Simulation summary

formula; symmetry; system; functional; remark; calculated energy gap [eV]; lab value
Y₂NbVO₈; I4̄m2, tetragonal; -; M05; -; 5.98; -
Lu₂Ni₂In; -; (100)-oriented film, about 7 Å thick, with Sc for the outermost Lu; HSE06; -; 0.00; -
CdZrF₆; Fm3̄m, cubic; (001) surface, 8.4 Å film; GAM; -; 5.70; -
TaW₄Mo₄; I4/mmm, tetragonal; (100) surface, 9.5 Å film; HSE12s; -; 0.00; -
TaRhP; Pnma, orthorhombic; (001) surface, 10.7 Å film; HISS; -; 0.00; bulk TaRhP (C37 (Co2Si type), Pnma): band gap 0 eV (a metal, no gap)
MgAgCl₃; P3̄1m, trigonal; (101̄0) surface, 11.4 Å film; HSE06; -; 4.51; -
CoPt₅Cu₄; P4/mmm, tetragonal; (101) surface, 10.8 Å film; HSE06; -; 0.00; -
CsLiCdTe₂; I4̄m2, tetragonal; -; r2SCAN+SOC; -; 1.82; -
ordered Mg₀.₅Hg₀.₅Se; Cm, monoclinic; (010) surface, 4.3 Å film; PBEsol; -; 1.91; -
Cr₂O₃; Immm, orthorhombic; (010) surface, 7.7 Å film; HSE06; not the ground state; 2.81; bulk Cr2O3 (R-3c): band gap 3.4 eV
ZrTiN; C2/m, monoclinic; (001) surface, 19.7 Å film; r2SCAN; -; 0.00; -
BaSr₈Ca₄; I4/m, tetragonal; (100) surface, 14.8 Å film; r2SCAN; -; 0.00; -
Rb₂TlBr₃; Immm, orthorhombic; (100) surface, 9.5 Å film; HSE12; -; 4.73; -
In₃GaPSb₃; Cm, monoclinic; -; GAM; -; 0.00; -
CaPtSi; Pnma, orthorhombic; -; r2SCAN-L; -; 0.00; -
FePd3; R-3m; (11-20) surface, 4.1 Å film; r2SCAN+rVV10; -; 0.00; bulk FePd3 (Pm-3m): band gap 0 eV (a metal, no gap)
Ru₄FeIr₄; I4/mmm, tetragonal; (110) surface, 11.3 Å film; r2SCAN; -; 0.00; -
TiMo₃; Cmmm, orthorhombic; (010) surface, 9.0 Å film; WC; -; 0.00; -
MnFeCoPd; P4mm; (110) surface, 3.8 Å film; r2SCAN; -; 0.00; -
GaAlAsSb; Pmm2, orthorhombic; (100) surface, 10.5 Å film; mTASK; -; 1.17; -
CoPt; -; (001)-oriented film, about 7 Å thick, with Rh for the outermost Pt; HSE06; -; 0.00; -
Ag₃AuCu₂Ga₄; Amm2, orthorhombic; -; r2SCAN; -; 0.00; -
Rh₃Sn₄; C2/m, monoclinic; (100) surface, 18.8 Å film; PBEsol; -; 0.00; -
In4NP2As; Cm; (010) surface, 10.1 Å film; SG4; -; 0.53; -